First-principles data

According to PBE0-D3(BJ), gaseous AuMe3(CNMe) (CNMe: methyl isocyanide) has a shortest Au-C distance, centre to ligand of 1.998 Å, a d_max(Au-C), center to ligand of 2.114 Å, an intrinsic atomic orbital (IAO) charge of the central Au atom of 1.05 e and a QTAIM charge on the central Au of 0.50 e.